DFT results

cubic boron arsenide, Co at the B position (Co_B), substitution level 1/27; PET-OMat-S (machine-learned potential); ΔE_sub: 1.7 eV